At the HSE06 + transition-state theory with r2SCAN prefactors level, H interstitial in 1:3:6 (In:Ga:Zn) amorphous In-Ga-Zn oxide (sample mean) (remark: a learned potential made the glass; the activation energy is too high, to judge by measurements) shows a base-10 logarithm of the defect diffusivity in cm²/s at 100 °C in the +1 charge state of -16.3.